crystal  space group  system  method  remark  ideal shear strength (first maximum of the true stress) [GPa]  ratio of ideal shear strength to shear modulus
TeZn  F4̄3m, cubic  in shear on (111) along [1-10], other stresses relaxed  DFT (r2SCAN)  this method missed its lab check; another distortion may set in much earlier  4.25  0.212